DFT results

GGA-PBEsol gives Ag<sub>2</sub>HgPbS<sub>2</sub>Se<sub>2</sub> in Fmm2, orthorhombic (remark: without LO-TO splitting) a maximum zone-center phonon frequency (no LO-TO splitting) of 264 cm⁻¹.
MACE-MPA-0 (machine-learned potential) predicts that CsNaMoCl<sub>6</sub> in P312, trigonal (+1.2% biaxial strain in the (0001) plane) has a lowest optical-branch frequency at the BZ center (negative for an imaginary mode) of 21.53 cm⁻¹.
HSE predicts that Cd<sub>2</sub>Mg<sub>3</sub>ZnS<sub>6</sub> in Cm, monoclinic has a ρ of 3.323 g/cm3, a nearest-neighbor distance averaged over all atoms of 2.434 angstrom, a unit-cell parameter a of 14.85 angstrom, a unit-cell parameter b of 4.035 angstrom, a lattice parameter c of 9.582 angstrom and a lattice parameter β (conventional cell) of 104.7 degrees.
optB88-vdW gives D019 WIr<sub>3</sub> (remark: doubtful) a N(E) within ~0.2 eV of E<sub>F</sub> of 0.562 states/eV per atom.
evGW0@r2SCAN gives ordered In<sub>0.5</sub>Al<sub>0.5</sub>N in R3m, rhombohedral (-1.6% biaxial strain in the (10-10) plane) a theoretical minimum direct band gap of 2.015 eV. Measurements on In0.5Al0.5N (alloy, wurtzite, P63mc) find an optical gap of 2.56 eV (film, sputtered on sapphire, degenerate n-type 10^20-10^21 cm-3, Burstein-Moss shifted).
LDA gives ordered Sc<sub>0.5</sub>Al<sub>0.25</sub>Ga<sub>0.25</sub>N in C2/m, monoclinic a harmonic mean of the directional hole effective masses of 0.578 m₀.
r²SCAN predicts that ordered Mg<sub>0.25</sub>Cd<sub>0.75</sub>Se<sub>0.25</sub>Te<sub>0.75</sub> in Pmm2, orthorhombic (-2% uniaxial strain along [010]) (remark: without LO-TO splitting) has a maximum zone-center phonon frequency (no LO-TO splitting) of 273 cm⁻¹.
PET-MAD-S 1.6 (machine-learned potential) predicts that Ti<sub>2</sub>CAs in R3m, rhombohedral has a Hill shear modulus of 105.4 GPa, an isotropic Young's modulus in the Voigt–Reuss–Hill (VRH) scheme of 258.5 GPa, an elastic stiffness c11 of 265.2 GPa, an elastic stiffness c12 of 84.04 GPa, an elastic stiffness c13 of 112.1 GPa and an elastic stiffness c33 of 274.8 GPa.
rSCAN gives SnCdS<sub>2</sub> in P-3m1, trigonal an electron band mass of 0.28 m₀.
GGA-PBEsol gives La2CdSi in Pmmm a theoretical band gap of 0.00 eV.
GGA-PBEsol predicts that Sc2Tl2SSe3 in P3m1 (remark: doubtful) has a static dielectric constant κ of 27.7.
r²SCAN predicts that Rb2GeF2Cl4 in I4/mmm (on the lattice of Cs2GeF2Cl4) (remark: without LO-TO splitting) has a maximum zone-center phonon frequency (no LO-TO splitting) of 596 cm⁻¹.
GGA-PBEsol predicts that MoMnIrNi in Pmmm, orthorhombic (remark: doubtful; without LO-TO splitting) has a maximum zone-center phonon frequency (no LO-TO splitting) of 246 cm⁻¹.
HSE gives PbBrI in P21/m (-2% biaxial strain in the (100) plane) a theoretical minimum direct band gap of 3.210 eV.
GGA-PBEsol gives Y<sub>2</sub>ZnIn in P4/mmm, tetragonal a Debye temperature Θ<sub>D</sub> from the average sound velocity of 277.4 K.
GGA-PBEsol predicts that CaMgO<sub>2</sub> in Pmmn, orthorhombic (remark: without LO-TO splitting) has a maximum zone-center phonon frequency (no LO-TO splitting) of 528 cm⁻¹.
MACE-MPA-0+D3(BJ) (machine-learned potential) gives chalcopyrite CuAlTe<sub>2</sub> (+1.5% biaxial strain in the (100) plane) a mean atomic volume of 27.4 Å3/atom.
r²SCAN gives Sr<sub>2</sub>Al<sub>3</sub>Ge in R-3m, rhombohedral a mean atomic volume of 22.9 Å3/atom.
HSE predicts that ordered Ba<sub>0.5</sub>Sr<sub>0.5</sub>FeN<sub>3</sub> in Fm-3m, cubic has a theoretical band gap of 0.00 eV.
HSE predicts that In<sub>4</sub>Al<sub>3</sub>As<sub>2</sub>Sb<sub>5</sub> in R3m, rhombohedral (+1% uniaxial strain along [0001]) has a mean atomic volume of 30.8 Å3/atom.
HSE gives ordered In<sub>0.75</sub>Al<sub>0.25</sub>P<sub>0.25</sub>Sb<sub>0.75</sub> in P3m1, trigonal a theoretical band gap of 0.00 eV.
r²SCAN gives ordered Ga<sub>0.25</sub>Al<sub>0.75</sub>N in P-4m2, tetragonal (-1% biaxial strain in the (100) plane) an isotropic average of the lattice thermal conductivity tensor at room temperature of 135.7 W m-1 K-1, a κ<sub>L</sub> (⊥ c, 300 K) of 163.2 W m-1 K-1, a κ<sub>L</sub>,c(300 K) of 80.53 W m-1 K-1 and a Tr(κ<sub>L</sub>)/3 at room temperature with zero isotopic mass variance of 141.2 W m-1 K-1.
r2SCANh gives GaAlN2 in I-42d a theoretical minimum direct band gap of 4.148 eV.
HSE gives KCN in Pmmn (+2.25% shear strain between [001] and [100]) a theoretical band gap of 6.90 eV.